Simulation summary

compound  symmetry  method  remark  E$_{f}$ [eV/atom]
InGa$_{3}$TeSe$_{3}$  Cm, No. 8  r2SCAN+rVV10  doubtful: it includes the strain energy of another functional's geometry  -0.56
HfZrRu$_{2}$As$_{2}$  P$\bar{4}$m2, No. 115  r²SCAN  -  -0.65